{"formula": "C₂₀H₂₂O₄", "sg": "C2", "xc": "HSE06", "calculated direct gap Eg^dir [eV]": 2.89, "calculated Eg^SOC [eV]": 2.87}
{"formula": "Na2Ca3I8", "sg": "C2/m", "xc": "HSE06", "calculated direct gap Eg^dir [eV]": 4.89, "calculated Eg^SOC [eV]": 4.54, "calculated lowest direct energy gap with spin–orbit effects [eV]": 4.56}
{"formula": "HgGaAlSe4", "sg": "I-4", "xc": "r2SCAN+rVV10", "calculated direct gap Eg^dir [eV]": 1.81, "calculated Eg^SOC [eV]": 1.69}
{"formula": "RbPdPaS3", "sg": "Cmcm", "xc": "HSE06", "calculated direct gap Eg^dir [eV]": 1.69, "calculated Eg^SOC [eV]": 1.40, "calculated lowest direct energy gap with spin–orbit effects [eV]": 1.53}